Calculated properties

According to DFT-HSE06, Cs2SnBr6 (Fm-3m) has a computed band-gap energy of 2.7 eV. At the DFT-r2SCAN level, Pd7InAs2 (I4/mmm) shows a computed band-gap energy of 0.0 eV. According to DFT-r2SCAN, Ba3SeO6 (C2/m) has a computed band-gap energy of 3.4 eV. According to DFT-HSE06, Bi4GeSe7 (P-3m1) has a computed band-gap energy of 0.9 eV. According to DFT-HSE06, KSi2O3N (P6322) has a computed band-gap energy of 5.6 eV. At the an optimally tuned hybrid with spin-orbit coupling level, Cu2BeSiS4 (I-42m) shows a computed band-gap energy of 3.0 eV. At the DFT-HSE06 level, Ga2SiTe (Pna21) shows a computed band-gap energy of 1.2 eV. At the DFT-HSE06 level, beta-SrHfS3 shows a computed band-gap energy of 2.3 eV.